Simulation summary

## Ti2MnRu3 in P4/mmm
PET-OMat-S (machine-learned potential) results
elastic stiffness constant C44: 85.59 GPa
Hill-averaged Poisson ratio: 0.295
vL (polycrystal): 5.968 km s⁻¹
vt (polycrystal): 3.217 km s⁻¹
Debye temperature from elastic wave velocities: 440.8 K

## V4Pd4AgAu3 in C2
MACE-MPA-0 (machine-learned potential) results
volume: 15 Å^3/atom